- a-InGaO (In:Ga = 3:1), Ga atom (bonded to 4 O; 2.97 Å from the defect) at interstitial H (charge -1; as a hydroxyl; nearest metals In at 2.6 Å, In at 2.8 Å, In at 2.8 Å, In at 2.9 Å and Ga at 3.0 Å): r2SCAN (remark: not checked against measurements; a learned potential made the glass; the structure isn't a minimum in HSE06; it may ionize in a larger cell; metals trap two of the electrons, and in HSE06 such forms are almost never as stable as charge +1; includes a lasting rearrangement of the glass; without the cell's charged background, about 0.2 eV higher per unit of positive charge; with the core hole its sign may differ) initial-state contribution to the Ga 1s binding energy shift from the average over Ga atoms in the defect-free film -0.18 eV, initial-state chemical shift of the Ga 1s XPS binding energy from the same atom's defect-free value 0.01 eV
- vacuum-separated Hf0.5Zr0.5O2 (101) slab containing 8 cation planes and constructed from the nonpolar orthorhombic structure (space group Pbcn), indexed on a 4.9 × 5.7 × 5.2 Å cell, Hf and Zr in alternate planes, bare: r2SCAN+rVV10 (remark: not checked against measurements; it may have no barrier to the lower form; only metastable) mean QTAIM charge of the cations in cation plane 7 from the surface with the higher vacuum level 2.66 e, mean QTAIM charge of the cations in cation plane 8 from the surface with the higher vacuum level 2.59 e
- alpha-quartz SiO2 (space group P3221), N on O's site, charge +1, spin 1, about C1 symmetry: PBEsol on HSE06 geometries (remark: HSE06, which gave the structure, may spread the hole too far) total nitrogen spin population 1.58 electrons, total oxygen spin population 0.43 electrons, total silicon spin population 0.00 electrons
- β-Si3N4(0001) precovered with 6.0 F/nm² and 6.0 NH/nm², with 1.3 N/nm² each then replaced by 3 F, reaction N(surface) + 3/2 F2(g) → 3 F(surface) + 1/2 N2(g), 1.50 nm² cell: rev-vdW-DF2//r2SCAN+rVV10 (remark: not checked against measurements; a rebuilt layer, which a real surface needn't reach) mean ΔE_rxn from zero up to this coverage -9.35 eV